Calculated properties

| Compound | Symmetry | Method | Density of states at the Fermi level [per eV per atom] |
|---|---|---|---|
| La₅Sn₂C₂ (lanthanum tin carbide) | Pbam | r²SCAN | 0.29 |
| Ba₂Pt₃Si₅ (barium platinum silicide) | Ibam | r²SCAN | 0.30 |
| Cu2Mo3Se4 | P-1 | r²SCAN | 0.41 |
| Mg₂Co₃Zn intermetallic | R3̄m | r²SCAN | 0.53 |
| V3Mo2Ru | Cmmm | r²SCAN | 0.55 |
| YMg2Ag2Sn2 | R-3m | r²SCAN | 0.27 |
| AgMgSn₂Se₄ (silver magnesium tin selenide) | P2/m | r²SCAN | 0.18 |
| TiNb₂B₆ (titanium niobium boride) | P6/mmm | r²SCAN | 0.24 |
| YPd6Ge | P4/mmm | r²SCAN | 0.29 |
| Mg₆InSn intermetallic | P4/mmm | r²SCAN | 0.37 |
| FeAmI₆ (iron americium iodide) | C2/m | r²SCAN+U+rVV10 | 0.51 |
| Zr₆NiRu₅ intermetallic | Immm | r²SCAN | 0.34 |
| Sc₁₂Co₆Zn intermetallic | Im3̄ | r²SCAN | 0.91 |
| Sc4NiRh2 | R-3m | r²SCAN | 0.51 |
| LaMg₂Zn intermetallic | Cmcm | r²SCAN | 0.69 |
| Rb₂MgUTe₄ (rubidium magnesium uranium telluride) | P2/m | r²SCAN+rVV10 | 0.28 |
| Ba₂LaCu₆ intermetallic | P6/mmm | r²SCAN | 0.62 |
| TiNbRh₂ intermetallic | P4/mmm | r²SCAN | 0.40 |
| Y3In5 | Cmmm | r²SCAN | 0.44 |
| Pd₄In₃Al intermetallic | P4/mmm | r²SCAN | 0.31 |
| Sc₃Mn₂Si₃ (scandium manganese silicide) | Cmcm | r²SCAN | 0.61 |
| Sr₅IrAu intermetallic | C2/c | r²SCAN | 0.53 |
| BiSn₅Se₇ (bismuth tin selenide) | Cmcm | r²SCAN+rVV10 | 0.37 |
| PuGe₂ (plutonium germanide) | I4₁/amd | r²SCAN | 0.62 |